First-principles data

With r2SCAN, we obtain for rhombohedral Cs8LaIr7O24 (R-3m, #166) a shear modulus of elasticity of 22 GPa and a Young's modulus E of 59 GPa. With r2SCAN, we obtain for cubic Mg13Hg4Al12 (I-43m, #217) a shear modulus of elasticity of 26 GPa and a Young's modulus E of 67 GPa. Calculations on orthorhombic InGa2As3 (Cmc2_1, #36) with r2SCAN+rVV10 yield a shear modulus of elasticity of 39 GPa and a Young's modulus E of 99 GPa. With r2SCAN, we obtain for orthorhombic CaNdAlO4 (Cmcm, #63) a shear modulus of elasticity of 108 GPa and a Young's modulus E of 269 GPa. With r2SCAN, we obtain for orthorhombic Co2ZnB2 (Pmmn, #59) a shear modulus of elasticity of 106 GPa and a Young's modulus E of 273 GPa. Calculations on Mn4GeSi (P2/m) with r2SCAN yield a shear modulus of elasticity of 53 GPa and a Young's modulus E of 132 GPa. Calculations on YCuSb (P-6m2) with r2SCAN yield a shear modulus of elasticity of 48 GPa and a Young's modulus E of 121 GPa. Calculations on tetragonal GeMoO5 (P4/n, #85) with r2SCAN+rVV10 yield a shear modulus of elasticity of 47 GPa and a Young's modulus E of 109 GPa.